PW91 run on PtNi3 (space group Cmmm) finished: average DOS within approximately ±0.2 eV of the Fermi level = 1.600 states/eV per atom, near-EF spin polarization = -73.30 %, largest atomic spin magnetic moment = 0.771 μB
PBE+D3(BJ) run on PbMgSSe (space group No. 187), constrained to the PbCdSSe lattice finished: directional harmonic mean hole mass ⟨1/mh*⟩⁻¹ = 0.578 m₀
GGA-PBE run on B2 TiPt (space group Pm-3m) finished: average DOS within approximately ±0.2 eV of the Fermi level = 1.380 states/eV per atom, mean Fermi velocity ⟨vF⟩ = 4.008 10⁵ m/s
PW91 run on Ta3Nb3As2P4 (space group Cm), -3% biaxial strain in the (001) plane finished: calculated band gap = 0.00 eV